Simulation summary

compound  symmetry  theory  average volume per atom [Å³ per atom]
Ta2CTe2  P63mc, #186  rev-vdW-DF2  19.6
PbTiI6  P-3m1  r²SCAN+rVV10  44.6
Bi10MnTe7  P-3m1, #164  r²SCAN+U+rVV10  34.0
Hf5Zr15O37S  P1, #1  r²SCANh  12.1
MnReO5  I-4, #82  DFT-r2SCAN  13.6
HfCoAuZn  I-4m2, #119  DFT-r2SCAN  15.8
Rb8WMo8Sb6TeO48  C2, #5  DFT-r2SCAN  15.5
Ti4Hg4C3  P-3m1, #164  DFT-r2SCAN  15.1
Mg2ScTaO6  R3, #146  DFT-HSE06  10.9
Al7Si4As7  P3m1, #156  DFT-r2SCAN  22.3
Fe2O2(TeO3)  P-1  r²SCAN+U  13.3
PtAg  P4/mmm, #123  DFT-r2SCAN  16.2
KCu4Au4  Cmmm, #65  r²SCAN+rVV10  18.1
RuW2O6  P42/mnm  DFT-r2SCAN  10.9
NaBaBe3As3  P4/nmm, #129  r²SCAN+rVV10  18.6
Ag2Al2Se3S  C2, #5  DFT-HSE06  23.9
GeSi  P-3m1, #164  DFT-r2SCAN  21.4
Si4SeS7  C2, #5  DFT-r2SCAN  24.6
Sr5Bi2SnO12  P21/c, #14  DFT-r2SCAN  14.8
MnGa15As15Se  Cm, #8  DFT-r2SCAN  23.3
Ni2TiSi2O8  C2/m, #12  r²SCAN+U  9.8
Cs2SnF4  Cmcm, #63  DFT-r2SCAN  26.0
epsilon-CoSi  -  r²SCAN+rVV10  10.5
Zr3NiP2  Pnma, #62  DFT-r2SCAN  16.8